DFT results

SnGe9 in Imm2 by r²SCAN+D3(BJ) (remark: doubtful: it includes the strain energy of another functional's geometry) -> ΔE_f 0.02 eV atom⁻¹
In2GaAlSe6 in P-6m2 by DFT (r2SCAN) -> ΔE_f -0.61 eV atom⁻¹
AlB2N3 in Cmcm by DFT (LDA) (remark: doubtful: it includes the strain energy of another functional's geometry) -> ΔE_f -1.17 eV atom⁻¹
ordered MnS0.5Se0.5 in #99 by rev-vdW-DF2 -> ΔE_f -0.47 eV atom⁻¹
Cl12 In1 K4 Ta1 in #166 by PET-MAD-S 1.6 (machine-learned potential) -> ΔE_f -1.88 eV atom⁻¹
ordered TaAs0.5P0.5 in #44 by DFT-PBE -> ΔE_f -0.74 eV atom⁻¹
ScAlB2N4 in P3m1 by PET-OMat-S (machine-learned potential) (remark: doubtful: it includes the strain energy of another functional's geometry) -> ΔE_f -0.38 eV atom⁻¹
ordered Ca3AsCl1.5Br1.5 in #99 by DFT-PBEsol -> ΔE_f -1.97 eV atom⁻¹
iron dibromide (FeBr2), atomically thin sheet by MS2 -> ΔE_f -0.58 eV atom⁻¹
Cr2 Mg1 Nb2 O9 in #36 by PBE+U -> ΔE_f -2.71 eV atom⁻¹
Cd2SnGeO6 in R3 by DFT (LDA) -> ΔE_f -1.75 eV atom⁻¹
Al1 Bi3 O6 in #146 by SevenNet-0 (machine-learned potential) -> ΔE_f -1.60 eV atom⁻¹
Mo1 N2 Zr1 in #164 by RPBE -> ΔE_f -0.88 eV atom⁻¹
Ba1 O8 Ti1 V2 in #119 by DFT (LDA) -> ΔE_f -2.75 eV atom⁻¹
Lu2ScTl9 in P-3m1 by PW91 (remark: doubtful: it includes the strain energy of another functional's geometry) -> ΔE_f -0.13 eV atom⁻¹
ordered Ba2AsCl0.2Br0.8 in #166 by AM05 (remark: doubtful: it includes the strain energy of another functional's geometry) -> ΔE_f -1.79 eV atom⁻¹
Co1 Cu3 in #44 by MACE-MPA-0 (machine-learned potential) -> ΔE_f 0.13 eV atom⁻¹
rock salt vanadium(III) nitride in #225 by TPSS -> ΔE_f -1.03 eV atom⁻¹ [measured: formation enthalpy -218 kJ/mol (face centred cubic)]
Mg2 S3 Zn1 in #156 by MACE-MPA-0 (machine-learned potential) -> ΔE_f -1.21 eV atom⁻¹
HfTaSi2 in Immm by DFT-PBEsol -> ΔE_f -0.42 eV atom⁻¹
Se1 Te2 Zn3 in #156 by rSCAN -> ΔE_f -0.63 eV atom⁻¹
ordered Ba2NCl0.2Br0.8 in #166 by PET-OMat-S (machine-learned potential) -> ΔE_f -1.30 eV atom⁻¹
Mg6 O12 Te1 W1 in #148 by DFT-PBE (remark: doubtful: it includes the strain energy of another functional's geometry) -> ΔE_f -2.26 eV atom⁻¹
ordered CoP0.5As0.5 in #187 by DFT-PBEsol -> ΔE_f -0.46 eV atom⁻¹
Co1 Mn1 Si1 in #62 by MACE-MPA-0 (machine-learned potential) -> ΔE_f -0.48 eV atom⁻¹
Al1 In3 N6 Sc2 in #38 by DFT-PBEsol -> ΔE_f -0.73 eV atom⁻¹
BaGdCuTe3 in Cmcm by PBE+U -> ΔE_f -1.46 eV atom⁻¹
Fe1 Ru1 in #65 by vdW-DF2 (remark: doubtful: it includes the strain energy of another functional's geometry) -> ΔE_f 0.25 eV atom⁻¹
Ge1 Zn2 in #225 by revTPSS -> ΔE_f 0.12 eV atom⁻¹
ordered Mg0.5Cd0.25Zn0.25O in #8 by DFT (r2SCAN) (remark: doubtful: it includes the strain energy of another functional's geometry) -> ΔE_f -2.10 eV atom⁻¹
cubic barium metastannate by WC -> ΔE_f -2.33 eV atom⁻¹
Nb1 O6 Pb1 Sr2 in #123 by DFT (LDA) -> ΔE_f -2.67 eV atom⁻¹